First-principles data

[HSE06 hybrid DFT] Ta6PtSn (space group Pm-3), neutral Pt vacancy, 32-atom cell, from the pure elements (remark: doubtful: it includes the strain energy of another functional's geometry): E_form = 5.79 eV
[DFT (PBEsol)] Mn₃CoNi₄Al₈ (space group I4/mmm): crystallographic density Dx = 5.877 g/cm³, mean nearest-neighbour distance = 2.487 Å, cell parameter a = 5.674 Å, unit cell dimension c = 11.84 Å, average bond length from Mn to its 12 closest atoms = 2.620 Å, average bond length from Co to its 12 closest atoms = 2.601 Å